Relaxed structures from a DFT study of Sc on Al's site next to interstitial H in AlN (P63mc)

They can include metastable forms and reference structures, such as a clean host or a free molecule. Learned potentials proposed many of the starting structures, and made any amorphous part.

A periodic cell (Al79HN80Sc, charge +1), relaxed in HSE06:
161
Lattice="-12.419 0 0 6.2095 -5.3776 9.9362 -1.5524 13.4439 0" pbc="T T T"
Al -9.309 1.786 0
Al -6.208 1.794 0.002
Al -7.754 9.859 -0.001
Al -4.666 9.86 -0.001
Al -6.211 12.55 0.003
Al -9.309 12.557 0.005
Al -3.11 12.558 0.002
H 0 5.877 1.474
N 0 6.857 1.777
N -10.867 -0.903 1.895
N -7.748 -0.877 1.901
N -4.658 -0.89 1.9
N -1.565 -0.878 1.896
N -9.31 1.782 1.899
N -6.207 1.801 1.902
N -3.112 1.789 1.898
N 0 1.784 1.896
N -10.858 4.459 1.891
N -7.763 4.482 1.901
N -4.657 4.486 1.901
N -1.561 4.459 1.892
N -9.302 7.179 1.895
N -6.21 7.174 1.895
N -3.117 7.18 1.895
N -10.76 9.914 1.856
N -7.739 9.865 1.894
N -4.681 9.866 1.894
N -1.659 9.914 1.856
Sc 0 8.894 2.374
Al -10.866 0.889 2.482
Al -7.752 0.903 2.491
Al -4.663 0.896 2.489
Al -1.559 0.9 2.484
Al -9.299 3.561 2.484
Al -6.209 3.586 2.49
Al -3.122 3.565 2.485
Al 0 3.555 2.494
Al -10.733 6.203 2.542
Al -1.687 6.204 2.543
Al -7.743 6.272 2.486
Al -4.677 6.274 2.486
Al -9.268 8.98 2.489
Al -6.21 8.966 2.489
Al -3.151 8.981 2.489
Al -10.846 11.679 2.483
Al -7.757 11.656 2.482
Al -4.663 11.658 2.481
Al -1.574 11.679 2.484
N -9.315 -1.796 4.379
N -6.21 -1.794 4.38
N -3.104 -1.793 4.38
N -0.002 -1.795 4.379
N -7.759 0.899 4.393
N -4.661 0.899 4.392
N -1.552 0.897 4.38
N 1.551 0.894 4.378
N -9.315 3.586 4.382
N -6.21 3.587 4.392
N -3.106 3.588 4.382
N 0 3.584 4.384
N -7.763 6.275 4.383
N -4.656 6.275 4.383
N -1.558 6.273 4.395
N 1.557 6.273 4.395
N -0.001 8.942 4.432
N -9.31 8.963 4.382
N -6.21 8.962 4.384
N -3.109 8.963 4.381
Al -7.761 -0.901 4.963
Al -4.657 -0.901 4.962
Al -1.554 -0.896 4.967
Al 1.551 -0.899 4.966
Al -9.319 1.789 4.963
Al -6.209 1.796 4.979
Al -3.102 1.791 4.963
Al 0 1.785 4.97
Al -7.762 4.482 4.973
Al -4.658 4.483 4.973
Al -1.553 4.469 4.982
Al 1.553 4.469 4.982
Al -9.304 7.18 4.986
Al -6.21 7.174 4.97
Al -3.116 7.18 4.986
Al -0.001 7.156 5.011
Al -7.758 9.862 4.973
Al -4.661 9.862 4.972
Al -1.56 9.861 4.98
Al 1.558 9.86 4.979
N -6.209 -3.587 6.868
N -3.103 -3.589 6.866
N -0.003 -3.584 6.872
N 3.106 -3.587 6.871
N -7.764 -0.906 6.86
N -4.655 -0.906 6.86
N -1.551 -0.897 6.864
N 1.551 -0.898 6.863
N -6.209 1.798 6.898
N -3.097 1.793 6.857
N 0 1.792 6.865
N 3.096 1.792 6.857
N -7.763 4.484 6.876
N -4.656 4.485 6.877
N -1.551 4.482 6.868
N 1.55 4.482 6.868
N -9.318 7.173 6.871
N -6.209 7.172 6.863
N -3.101 7.172 6.871
N -0.001 7.158 6.887
Al -6.21 -1.796 7.446
Al -3.098 -1.798 7.446
Al 3.098 -1.797 7.448
Al -7.783 0.883 7.421
Al -4.637 0.883 7.422
Al -1.548 0.893 7.449
Al 1.548 0.892 7.449
Al -3.098 3.581 7.445
Al 3.098 3.581 7.444
Al -7.763 6.285 7.448
Al -4.656 6.286 7.449
Al -0.001 -1.792 7.454
Al -6.21 3.603 7.453
Al 0 3.582 7.454
Al -1.556 6.27 7.467
Al 1.555 6.271 7.466
Al -6.209 8.965 7.453
Al -3.104 8.966 7.459
Al -0.002 8.962 7.452
Al 3.104 8.966 7.458
N 1.549 -4.483 9.349
N -3.094 -1.801 9.345
N 3.093 -1.799 9.346
N -4.638 0.881 9.322
N -1.55 0.893 9.349
N 1.55 0.894 9.349
N 4.637 0.882 9.321
N -3.093 3.579 9.338
N 0 3.582 9.346
N 3.092 3.58 9.337
N -7.765 6.292 9.338
N -4.654 6.292 9.34
N -4.656 -4.477 9.351
N -1.549 -4.478 9.352
N 4.654 -4.475 9.352
N -6.21 -1.789 9.35
N 0 -1.792 9.352
N -6.21 3.6 9.402
N -1.555 6.272 9.358
N 1.553 6.274 9.357
Al -6.21 1.774 9.743
Al -6.21 -3.588 9.934
Al 3.097 -3.59 9.935
Al -4.639 -0.917 9.912
Al -1.548 -0.899 9.935
Al 1.547 -0.897 9.935
Al 4.638 -0.917 9.912
Al -3.096 1.792 9.922
Al 0 1.793 9.931
Al 3.095 1.793 9.922
Al -4.613 4.513 9.909
Al 4.612 4.513 9.909
Al -6.21 7.175 9.933

A periodic cell (Al79HN80Sc, charge -1), relaxed in HSE06:
161
Lattice="-12.419 0 0 6.2095 -5.3776 9.9362 -1.5524 13.4439 0" pbc="T T T"
Al -9.298 1.694 0.035
Al -10.855 4.459 0
Al -7.759 4.464 0.004
Al -9.304 7.143 0.006
Al -7.776 9.878 -0.001
Al -9.397 12.61 0.032
Al -6.236 12.555 0.004
H -9.311 0.003 0.6
N -4.651 -0.892 1.902
N -1.56 -0.896 1.897
N -6.205 1.792 1.895
N -3.101 1.793 1.899
N 0.003 1.797 1.898
N -10.87 4.487 1.903
N -7.754 4.491 1.906
N -4.654 4.481 1.9
N -1.553 4.484 1.896
N -9.313 7.164 1.904
N -6.207 7.17 1.897
N -3.109 7.164 1.897
N -0.001 7.171 1.893
N -10.864 9.86 1.89
N -7.758 9.855 1.903
N -4.66 9.86 1.897
N -1.558 9.852 1.895
N -7.725 -0.909 1.958
N -9.306 1.834 1.961
N -10.894 -0.91 2.057
Al -10.855 0.906 2.517
Al -7.762 0.896 2.5
Al -4.656 0.897 2.485
Al -1.546 0.894 2.483
Al -9.312 3.607 2.497
Al -6.211 3.58 2.479
Al -3.1 3.584 2.48
Al 0.001 3.588 2.487
Al -10.871 6.276 2.483
Al -7.756 6.277 2.489
Al -4.661 6.272 2.484
Al -1.551 6.275 2.478
Al -9.316 8.963 2.477
Al -6.21 8.96 2.482
Al -3.108 8.96 2.474
Al 0.001 8.968 2.475
Al -7.745 11.649 2.494
Al -1.575 11.641 2.512
Al -10.855 11.658 2.514
Al -4.659 11.656 2.481
N -9.304 -1.801 4.411
N -6.197 -1.791 4.391
N -3.106 -1.788 4.374
N -0.023 -1.8 4.406
N -7.759 0.901 4.4
N -4.655 0.895 4.386
N -1.55 0.895 4.385
N 1.548 0.915 4.414
N -9.317 3.604 4.397
N -6.213 3.579 4.373
N -3.098 3.581 4.374
N -0.004 3.59 4.388
N -7.759 6.278 4.39
N -4.662 6.27 4.383
N -1.551 6.273 4.37
N 1.546 6.277 4.38
N -9.319 8.961 4.37
N -6.21 8.959 4.383
N -3.103 8.962 4.364
N 0.002 8.962 4.373
Al 1.547 -0.897 4.948
Al -4.657 4.466 4.948
Al -3.1 7.172 4.949
Al -7.754 -0.896 4.97
Al -4.651 -0.899 4.978
Al -1.561 -0.898 4.982
Al -9.312 1.804 4.972
Al -6.206 1.79 4.974
Al -3.102 1.79 4.968
Al -0.005 1.799 4.98
Al -7.759 4.481 4.967
Al -1.555 4.487 4.973
Al 1.548 4.488 4.976
Al -9.32 7.173 4.962
Al -6.209 7.171 4.985
Al -0.006 7.173 4.969
Al -7.771 9.862 4.951
Al -4.65 9.864 4.95
Al -1.551 9.856 4.963
Al 1.552 9.854 4.974
N -6.236 -3.571 6.829
N -3.09 -3.579 6.829
N 0.019 -3.579 6.844
N -4.655 4.446 6.827
N -3.095 7.178 6.827
N 3.103 -3.587 6.868
N -7.763 -0.89 6.868
N -4.649 -0.905 6.876
N -1.556 -0.899 6.877
N 1.552 -0.892 6.858
N -6.205 1.785 6.871
N -3.101 1.783 6.864
N -0.008 1.798 6.877
N 3.104 1.797 6.87
N -7.761 4.469 6.857
N -1.559 4.489 6.871
N 1.546 4.485 6.873
N -9.329 7.175 6.852
N -6.21 7.17 6.899
N -0.01 7.171 6.865
Al 0.005 -1.793 7.447
Al 3.102 -1.79 7.444
Al 1.55 0.897 7.446
Al -6.208 3.58 7.449
Al -4.621 6.238 7.402
Al -7.791 6.26 7.447
Al -6.219 9.012 7.404
Al -3.088 8.972 7.426
Al 3.104 8.964 7.45
Al -6.214 -1.789 7.452
Al -3.099 -1.811 7.483
Al -7.765 0.899 7.451
Al -4.652 0.888 7.458
Al -1.553 0.889 7.462
Al -3.104 3.574 7.454
Al -0.009 3.592 7.461
Al 3.1 3.586 7.455
Al -1.569 6.287 7.478
Al 1.54 6.28 7.458
Al 0 8.964 7.454
N -4.714 -4.281 9.238
N -4.518 6.122 9.236
N 1.568 -4.475 9.35
N 4.65 -4.478 9.349
N -1.47 -4.433 9.281
N -6.234 -1.75 9.348
N 0.015 -1.78 9.348
N 3.103 -1.786 9.348
N 1.546 0.896 9.347
N 4.647 0.906 9.35
N -3.082 3.536 9.35
N -6.216 3.571 9.347
N -7.892 6.202 9.309
N -3.089 -1.813 9.375
N -4.653 0.885 9.355
N -1.545 0.881 9.356
N -0.011 3.589 9.355
N 3.08 3.565 9.351
N -1.572 6.296 9.37
N 1.515 6.278 9.351
Al 0.021 -3.573 9.925
Al 3.107 -3.581 9.935
Al -6.234 -3.536 9.926
Al 1.553 -0.891 9.934
Al 4.646 -0.879 9.934
Al -6.209 1.783 9.931
Al -0.005 1.794 9.933
Al 3.093 1.788 9.934
Al -4.63 4.432 9.921
Al 1.541 4.486 9.933
Al 4.632 4.463 9.929
Sc -6.132 7.216 9.886
Al 3.072 7.162 9.932

A periodic cell (Al79HN80Sc, charge +1), relaxed in DD-r2SCAN (23.6% exact exchange):
161
Lattice="-12.3744 0 0 6.1872 -5.3583 9.9012 -1.5468 13.3956 0" pbc="T T T"
Al -9.276 1.779 -0.001
Al -6.186 1.787 0.002
Al -9.276 12.512 0.004
Al -6.189 12.504 0.003
Al -3.1 12.512 0.001
H -0.001 5.86 1.467
N 0 6.832 1.77
N -10.718 9.88 1.847
N -1.658 9.88 1.847
N -10.828 -0.9 1.888
N -7.72 -0.874 1.894
N -4.642 -0.887 1.893
N -1.561 -0.875 1.889
N -9.277 1.775 1.892
N -6.185 1.794 1.895
N -3.102 1.782 1.891
N 0 1.777 1.888
N -10.819 4.441 1.884
N -1.556 4.442 1.884
N -7.735 4.466 1.893
N -4.641 4.469 1.893
N -6.188 7.148 1.888
N -9.27 7.152 1.888
N -3.105 7.153 1.888
N -7.712 9.829 1.887
N -4.665 9.829 1.887
Sc -0.001 8.864 2.363
Al -10.827 0.886 2.472
Al -7.724 0.9 2.481
Al -4.646 0.892 2.48
Al -1.555 0.897 2.475
Al -9.266 3.547 2.475
Al 0 3.541 2.485
Al -6.187 3.573 2.48
Al -3.111 3.551 2.475
Al -10.696 6.18 2.532
Al -7.716 6.249 2.477
Al -1.68 6.18 2.532
Al -4.66 6.251 2.477
Al -9.235 8.948 2.48
Al -6.188 8.933 2.479
Al -3.141 8.948 2.479
Al -10.807 11.637 2.474
Al -7.729 11.614 2.473
Al -4.646 11.616 2.472
Al -1.569 11.637 2.474
N -9.282 -1.79 4.363
N -6.188 -1.789 4.364
N -3.094 -1.787 4.363
N -0.002 -1.789 4.363
N -7.731 0.895 4.377
N -4.644 0.895 4.376
N -1.547 0.894 4.364
N 1.545 0.89 4.361
N -9.282 3.573 4.366
N -6.188 3.574 4.375
N -3.095 3.574 4.366
N -0.001 3.571 4.367
N -1.553 6.25 4.377
N 1.551 6.25 4.377
N -7.736 6.251 4.367
N -4.64 6.252 4.367
N -9.278 8.93 4.365
N -6.188 8.929 4.368
N -3.098 8.93 4.365
N -0.002 8.91 4.418
Al -7.733 -0.898 4.945
Al -4.641 -0.898 4.944
Al -1.549 -0.894 4.949
Al 1.545 -0.897 4.948
Al -9.286 1.782 4.945
Al -3.091 1.783 4.946
Al -6.187 1.789 4.961
Al -0.001 1.778 4.952
Al -7.735 4.465 4.955
Al -4.642 4.466 4.955
Al -1.548 4.452 4.964
Al 1.546 4.452 4.964
Al -6.188 7.148 4.952
Al -0.001 7.129 4.992
Al -9.271 7.153 4.967
Al -3.105 7.154 4.967
Al -7.731 9.825 4.955
Al -4.645 9.826 4.954
Al -1.555 9.826 4.962
Al 1.552 9.824 4.961
N -6.188 -3.575 6.843
N -3.093 -3.576 6.841
N -0.004 -3.572 6.847
N 3.095 -3.575 6.846
N -7.737 -0.903 6.836
N -4.639 -0.903 6.835
N -1.546 -0.894 6.839
N 1.545 -0.896 6.838
N -3.087 1.785 6.833
N 0 1.785 6.84
N 3.085 1.785 6.832
N -1.545 4.465 6.843
N 1.544 4.465 6.843
N -9.285 7.146 6.846
N -6.188 7.146 6.838
N -3.09 7.146 6.845
N -6.188 1.791 6.873
N -7.735 4.467 6.852
N -4.64 4.468 6.852
N -0.001 7.132 6.861
Al -6.188 -1.79 7.419
Al -3.088 -1.793 7.419
Al -0.001 -1.787 7.427
Al 3.086 -1.791 7.421
Al -7.755 0.88 7.395
Al -4.621 0.879 7.395
Al -1.543 0.889 7.422
Al 1.542 0.888 7.422
Al -6.188 3.59 7.427
Al -3.088 3.568 7.418
Al -0.001 3.568 7.427
Al 3.086 3.567 7.418
Al -1.551 6.247 7.44
Al 1.549 6.248 7.439
Al -7.735 6.262 7.421
Al -4.64 6.263 7.422
Al -6.187 8.932 7.426
Al -3.093 8.933 7.432
Al -0.003 8.929 7.425
Al 3.092 8.933 7.431
N -4.64 -4.462 9.317
N -1.543 -4.463 9.319
N 1.543 -4.468 9.316
N 4.637 -4.459 9.318
N -6.188 -1.784 9.317
N -3.083 -1.795 9.312
N 0 -1.786 9.318
N 3.081 -1.793 9.312
N -4.622 0.877 9.288
N -1.545 0.889 9.316
N 1.544 0.89 9.315
N 4.621 0.878 9.288
N -3.082 3.565 9.303
N -0.001 3.569 9.313
N 3.081 3.566 9.303
N -1.549 6.249 9.324
N -7.738 6.269 9.304
N -4.638 6.269 9.306
N 1.547 6.251 9.323
N -6.188 3.585 9.371
Al -6.188 1.766 9.709
Al -6.188 -3.576 9.898
Al 3.085 -3.578 9.9
Al -4.623 -0.916 9.876
Al -1.542 -0.896 9.899
Al 1.541 -0.895 9.899
Al 4.621 -0.915 9.877
Al -3.085 1.785 9.886
Al -0.001 1.786 9.896
Al 3.083 1.785 9.886
Al -4.596 4.496 9.873
Al -1.539 4.465 9.9
Al 1.537 4.466 9.9
Al 4.594 4.497 9.873
Al -6.188 7.149 9.898

A periodic cell (Al79HN80Sc, charge -1), relaxed in DD-r2SCAN (23.6% exact exchange):
161
Lattice="-12.3744 0 0 6.1872 -5.3583 9.9012 -1.5468 13.3956 0" pbc="T T T"
Al -9.263 1.687 0.035
Al -3.091 1.79 0
Al -10.815 4.444 0.002
Al -7.731 4.448 0.006
Al -4.639 4.471 -0.001
Al -1.557 4.483 0
Al -9.27 7.118 0.007
Al -3.105 7.14 -0.001
Al -7.747 9.843 0.001
Al -6.213 12.511 0.005
Al -9.363 12.567 0.033
H -9.275 0.004 0.585
N -4.634 -0.888 1.897
N -1.554 -0.892 1.892
N -6.182 1.787 1.89
N -3.089 1.787 1.893
N 0.003 1.791 1.893
N -10.831 4.471 1.898
N -7.726 4.475 1.901
N -4.637 4.465 1.894
N -1.547 4.468 1.891
N -9.279 7.139 1.899
N -6.184 7.145 1.891
N -3.098 7.139 1.892
N 0 7.146 1.887
N -10.825 9.825 1.885
N -7.73 9.82 1.897
N -4.643 9.825 1.892
N -1.552 9.817 1.89
N -7.698 -0.904 1.952
N -9.272 1.827 1.955
N -10.853 -0.906 2.052
Al -10.816 0.904 2.511
Al -7.733 0.894 2.494
Al -4.639 0.894 2.478
Al -1.54 0.892 2.476
Al -9.278 3.593 2.489
Al -6.188 3.568 2.472
Al -3.089 3.571 2.473
Al 0.001 3.575 2.479
Al -4.644 6.25 2.477
Al -10.831 6.253 2.475
Al -7.728 6.255 2.482
Al -1.545 6.253 2.47
Al -9.282 8.931 2.47
Al -6.187 8.928 2.475
Al -3.096 8.928 2.466
Al 0.002 8.936 2.467
Al -10.815 11.616 2.508
Al -7.718 11.608 2.486
Al -4.642 11.615 2.473
Al -1.568 11.6 2.505
N -3.091 8.93 4.35
N -9.269 -1.794 4.397
N -6.174 -1.784 4.376
N -3.094 -1.781 4.36
N -0.022 -1.793 4.392
N -7.73 0.899 4.387
N -4.637 0.893 4.372
N -1.544 0.892 4.371
N 1.543 0.912 4.401
N -9.283 3.591 4.383
N -6.19 3.566 4.359
N -3.086 3.568 4.36
N -0.003 3.578 4.374
N -4.645 6.248 4.369
N -7.73 6.256 4.376
N -1.545 6.251 4.356
N 1.541 6.254 4.366
N -9.285 8.929 4.356
N -6.187 8.927 4.369
N 0.003 8.93 4.359
Al 1.542 -0.893 4.933
Al -4.639 4.451 4.932
Al -9.287 7.147 4.946
Al -3.088 7.147 4.933
Al -7.742 9.827 4.935
Al -4.633 9.829 4.934
Al -1.544 9.821 4.946
Al -7.726 -0.893 4.955
Al -4.634 -0.896 4.961
Al -1.554 -0.895 4.966
Al -9.278 1.798 4.956
Al -6.183 1.784 4.958
Al -3.09 1.784 4.952
Al -0.004 1.793 4.965
Al -7.731 4.465 4.951
Al -1.549 4.471 4.956
Al 1.543 4.472 4.959
Al -6.187 7.145 4.969
Al -0.005 7.147 4.953
Al 1.547 9.819 4.958
N -6.214 -3.557 6.806
N -3.078 -3.565 6.806
N 0.02 -3.565 6.82
N 3.093 -3.574 6.845
N -7.735 -0.886 6.845
N 1.547 -0.888 6.836
N -6.182 1.779 6.848
N -3.09 1.777 6.841
N 3.093 1.791 6.847
N -4.638 4.43 6.803
N -7.733 4.453 6.833
N -1.553 4.473 6.848
N 1.541 4.47 6.85
N -9.296 7.149 6.829
N -0.009 7.146 6.841
N -3.083 7.153 6.804
N -4.632 -0.901 6.853
N -1.549 -0.895 6.853
N -0.007 1.792 6.854
N -6.187 7.145 6.877
Al -6.191 -1.782 7.427
Al 0.005 -1.786 7.422
Al 3.092 -1.783 7.419
Al -7.736 0.896 7.427
Al -4.635 0.885 7.433
Al -1.547 0.886 7.437
Al 1.545 0.894 7.421
Al -6.185 3.568 7.424
Al -3.092 3.562 7.429
Al -0.008 3.579 7.436
Al 3.089 3.573 7.43
Al -7.763 6.237 7.421
Al -4.603 6.216 7.377
Al 1.535 6.258 7.433
Al -3.076 8.94 7.4
Al 0 8.932 7.429
Al 3.093 8.932 7.425
Al -6.196 8.982 7.379
Al -3.087 -1.803 7.458
Al -1.562 6.265 7.452
N -1.463 -4.415 9.248
N -4.698 -4.261 9.205
N -4.498 6.098 9.203
N 1.564 -4.458 9.318
N 4.634 -4.461 9.317
N -3.077 -1.805 9.343
N 0.016 -1.773 9.316
N 3.092 -1.78 9.316
N -6.211 -1.743 9.316
N -4.636 0.882 9.323
N -1.539 0.879 9.324
N 1.542 0.894 9.316
N 4.631 0.903 9.318
N -3.071 3.524 9.318
N -6.193 3.559 9.315
N -0.01 3.576 9.323
N 3.07 3.552 9.32
N -7.867 6.178 9.276
N -1.566 6.274 9.338
N 1.51 6.256 9.32
Sc -6.11 7.191 9.849
Al 0.022 -3.559 9.891
Al -6.211 -3.522 9.892
Al -6.186 1.777 9.898
Al -0.004 1.788 9.9
Al -4.613 4.416 9.888
Al 4.616 4.447 9.896
Al 1.535 4.471 9.899
Al 3.061 7.137 9.898

A periodic cell (Al79HN80Sc, charge +1), relaxed in r2SCAN:
161
Lattice="-12.4284 0 0 6.2142 -5.3816 9.9578 -1.5535 13.4541 0" pbc="T T T"
Al -9.317 1.787 0
Al -6.213 1.795 0.002
Al -3.115 1.788 -0.001
Al -7.76 9.866 0
Al -4.67 9.867 0
Al -9.316 12.566 0.005
Al -6.216 12.558 0.003
Al -3.113 12.566 0.002
H -0.001 5.881 1.477
N 0 6.862 1.779
N -10.875 -0.904 1.898
N -7.754 -0.878 1.903
N -4.662 -0.891 1.902
N -1.567 -0.88 1.899
N -9.318 1.783 1.902
N -6.212 1.801 1.904
N -3.115 1.79 1.901
N 0 1.785 1.898
N -10.866 4.461 1.894
N -7.769 4.485 1.903
N -4.661 4.488 1.903
N -1.563 4.462 1.894
N -9.31 7.184 1.897
N -6.215 7.179 1.898
N -3.12 7.185 1.897
N -10.767 9.922 1.858
N -7.746 9.871 1.897
N -4.684 9.872 1.897
N -1.662 9.922 1.857
Sc -0.001 8.901 2.383
Al -10.874 0.89 2.487
Al -7.758 0.903 2.496
Al -4.666 0.896 2.494
Al -1.561 0.9 2.49
Al -9.307 3.563 2.49
Al -6.214 3.588 2.495
Al -3.125 3.566 2.49
Al 0 3.557 2.5
Al -10.743 6.208 2.547
Al -1.687 6.209 2.548
Al -7.749 6.276 2.492
Al -4.681 6.278 2.492
Al -9.276 8.986 2.495
Al -6.215 8.972 2.494
Al -3.154 8.987 2.495
Al -10.856 11.688 2.489
Al -7.763 11.665 2.488
Al -4.667 11.666 2.487
Al -1.575 11.688 2.49
N -9.323 -1.797 4.387
N -6.215 -1.796 4.388
N -3.107 -1.795 4.387
N -0.002 -1.797 4.387
N -7.765 0.899 4.4
N -4.665 0.898 4.399
N -1.554 0.898 4.388
N 1.551 0.894 4.386
N -9.322 3.588 4.389
N -6.215 3.589 4.399
N -3.109 3.59 4.39
N -0.001 3.586 4.391
N -7.77 6.279 4.391
N -4.66 6.279 4.391
N -1.56 6.277 4.402
N 1.558 6.277 4.402
N -0.002 8.95 4.445
N -9.318 8.969 4.39
N -6.215 8.968 4.392
N -3.112 8.969 4.389
Al -7.767 -0.902 4.975
Al -4.661 -0.902 4.973
Al -1.556 -0.897 4.978
Al 1.551 -0.9 4.977
Al -9.326 1.79 4.974
Al -6.214 1.797 4.989
Al -3.105 1.791 4.975
Al -0.001 1.786 4.981
Al -7.768 4.485 4.983
Al -4.662 4.486 4.984
Al -1.555 4.471 4.993
Al 1.553 4.471 4.993
Al -9.311 7.184 4.997
Al -6.215 7.179 4.981
Al -3.119 7.185 4.997
Al -0.001 7.16 5.021
Al -7.764 9.868 4.984
Al -4.665 9.869 4.983
Al -1.562 9.869 4.991
Al 1.56 9.867 4.99
N -6.215 -3.59 6.882
N -3.106 -3.592 6.879
N -0.004 -3.587 6.886
N 3.109 -3.59 6.884
N -7.77 -0.907 6.874
N -4.659 -0.907 6.873
N -1.553 -0.898 6.877
N 1.551 -0.899 6.876
N -6.215 1.798 6.909
N -3.1 1.793 6.871
N 0 1.793 6.878
N 3.098 1.793 6.87
N -7.769 4.487 6.889
N -4.66 4.487 6.889
N -1.552 4.484 6.881
N 1.551 4.485 6.881
N -9.325 7.178 6.884
N -6.215 7.177 6.876
N -3.104 7.177 6.884
N -0.001 7.163 6.899
Al -7.788 0.884 7.438
Al -4.642 0.883 7.438
Al -6.215 -1.798 7.463
Al -3.101 -1.8 7.462
Al -0.001 -1.794 7.471
Al 3.1 -1.799 7.464
Al -1.55 0.893 7.465
Al 1.548 0.892 7.465
Al -6.215 3.605 7.468
Al -3.101 3.583 7.461
Al -0.001 3.584 7.471
Al 3.1 3.583 7.461
Al -7.769 6.289 7.465
Al -4.66 6.289 7.465
Al -1.558 6.275 7.483
Al 1.556 6.275 7.482
Al -6.214 8.971 7.47
Al -3.107 8.972 7.476
Al -0.003 8.969 7.468
Al 3.106 8.972 7.475
N -4.643 0.882 9.34
N 4.641 0.882 9.34
N -4.661 -4.481 9.369
N -1.55 -4.483 9.371
N 1.55 -4.487 9.368
N 4.657 -4.479 9.371
N -6.215 -1.792 9.369
N -3.097 -1.803 9.364
N 0 -1.794 9.37
N 3.095 -1.801 9.365
N -1.552 0.893 9.368
N 1.55 0.894 9.367
N -6.215 3.602 9.419
N -3.096 3.581 9.356
N -0.001 3.585 9.365
N 3.095 3.582 9.356
N -7.771 6.296 9.357
N -4.658 6.296 9.358
N -1.556 6.276 9.376
N 1.554 6.278 9.375
Al -6.215 1.775 9.769
Al -4.643 -0.919 9.934
Al 4.641 -0.919 9.934
Al -3.099 1.793 9.944
Al 3.097 1.793 9.943
Al -4.618 4.515 9.931
Al 4.617 4.515 9.931
Al -6.215 -3.591 9.956
Al -1.549 -0.9 9.956
Al 1.547 -0.899 9.957
Al -0.001 1.794 9.953
Al -6.215 7.18 9.955

A periodic cell (Al79HN80Sc, charge -1), relaxed in r2SCAN:
161
Lattice="-12.4284 0 0 6.2142 -5.3816 9.9578 -1.5535 13.4541 0" pbc="T T T"
Al -9.303 1.692 0.037
Al -3.104 1.798 0.001
Al -10.862 4.463 0.003
Al -7.765 4.468 0.006
Al -4.659 4.49 0
Al -1.564 4.502 0.001
Al -9.311 7.15 0.007
Al -6.218 7.177 0
Al -3.118 7.171 0
Al -7.781 9.886 0.001
Al -9.406 12.623 0.034
Al -6.241 12.565 0.006
H -9.315 0.005 0.586
N -4.654 -0.892 1.907
N -1.56 -0.896 1.902
N -6.209 1.794 1.9
N -3.103 1.795 1.903
N 0.004 1.799 1.902
N -10.878 4.491 1.908
N -7.759 4.494 1.91
N -4.657 4.485 1.904
N -1.554 4.488 1.901
N -9.319 7.17 1.908
N -6.212 7.176 1.901
N -3.111 7.17 1.902
N 0 7.177 1.897
N -10.872 9.868 1.895
N -7.764 9.863 1.907
N -4.663 9.868 1.901
N -1.559 9.86 1.9
N -7.732 -0.908 1.962
N -9.312 1.834 1.965
N -10.9 -0.91 2.062
Al -10.863 0.908 2.526
Al -7.767 0.898 2.51
Al -4.659 0.898 2.493
Al -1.547 0.896 2.491
Al -9.319 3.608 2.504
Al -6.215 3.584 2.487
Al -3.102 3.587 2.488
Al 0.001 3.591 2.494
Al -10.879 6.28 2.49
Al -7.762 6.282 2.496
Al -4.664 6.277 2.492
Al -1.552 6.28 2.486
Al -9.322 8.971 2.485
Al -6.214 8.967 2.489
Al -3.109 8.967 2.481
Al 0.002 8.975 2.482
Al -10.862 11.667 2.523
Al -7.751 11.658 2.501
Al -4.662 11.666 2.488
Al -1.575 11.651 2.519
N -9.31 -1.802 4.421
N -6.201 -1.792 4.4
N -3.107 -1.789 4.384
N -0.022 -1.8 4.415
N -7.764 0.902 4.411
N -4.658 0.897 4.396
N -1.551 0.896 4.395
N 1.55 0.916 4.425
N -9.324 3.606 4.407
N -6.217 3.582 4.383
N -3.1 3.584 4.384
N -0.003 3.593 4.397
N -7.765 6.283 4.399
N -4.665 6.276 4.393
N -1.551 6.278 4.38
N 1.548 6.282 4.39
N -9.326 8.968 4.38
N -6.214 8.966 4.392
N -3.104 8.969 4.374
N 0.003 8.969 4.383
Al -7.76 -0.897 4.984
Al -4.654 -0.9 4.991
Al -1.561 -0.898 4.995
Al 1.549 -0.897 4.962
Al -9.319 1.806 4.986
Al -6.21 1.792 4.987
Al -3.103 1.791 4.982
Al -0.004 1.8 4.994
Al -7.765 4.485 4.98
Al -4.66 4.471 4.961
Al -1.556 4.491 4.986
Al 1.55 4.492 4.989
Al -9.327 7.179 4.975
Al -6.214 7.176 4.997
Al -3.102 7.178 4.963
Al -0.005 7.179 4.982
Al -7.776 9.87 4.964
Al -4.653 9.872 4.964
Al -1.551 9.864 4.975
Al 1.554 9.862 4.987
N -6.24 -3.573 6.845
N -3.092 -3.581 6.844
N -4.659 4.45 6.842
N -3.097 7.184 6.842
N 0.02 -3.581 6.858
N 3.106 -3.589 6.883
N -7.768 -0.891 6.884
N -4.653 -0.905 6.891
N -1.556 -0.899 6.891
N 1.554 -0.892 6.874
N -6.209 1.787 6.886
N -3.103 1.785 6.88
N -0.007 1.8 6.892
N 3.106 1.798 6.886
N -7.767 4.472 6.872
N -1.56 4.493 6.886
N 1.548 4.489 6.888
N -9.336 7.181 6.867
N -6.214 7.176 6.913
N -0.009 7.178 6.88
Al -4.625 6.244 7.42
Al -6.223 9.019 7.422
Al -3.089 8.98 7.443
Al -6.218 -1.79 7.471
Al -3.101 -1.811 7.501
Al 0.005 -1.794 7.465
Al 3.105 -1.791 7.463
Al -7.77 0.9 7.47
Al -4.656 0.889 7.477
Al -1.554 0.89 7.48
Al 1.552 0.898 7.465
Al -6.212 3.584 7.467
Al -3.106 3.578 7.472
Al -0.008 3.595 7.48
Al 3.103 3.589 7.474
Al -7.796 6.265 7.465
Al -1.569 6.292 7.496
Al 1.542 6.285 7.476
Al 0 8.971 7.472
Al 3.107 8.971 7.468
N -1.468 -4.434 9.3
N -4.718 -4.282 9.257
N -4.52 6.126 9.255
N -7.902 6.205 9.328
N 1.57 -4.477 9.37
N 4.654 -4.481 9.37
N -6.238 -1.752 9.369
N -3.09 -1.815 9.395
N 0.016 -1.781 9.368
N 3.106 -1.787 9.369
N -4.657 0.886 9.375
N -1.546 0.883 9.377
N 1.548 0.897 9.368
N 4.651 0.907 9.371
N -3.085 3.54 9.37
N -6.22 3.574 9.368
N -0.011 3.592 9.376
N 3.083 3.568 9.372
N -1.574 6.302 9.39
N 1.516 6.283 9.372
Al 0.023 -3.574 9.948
Al -6.238 -3.54 9.95
Al -4.634 4.437 9.945
Sc -6.138 7.221 9.908
Al -6.214 1.785 9.955
Al 1.542 4.49 9.956
Al 4.636 4.466 9.953
Al 3.075 7.168 9.956
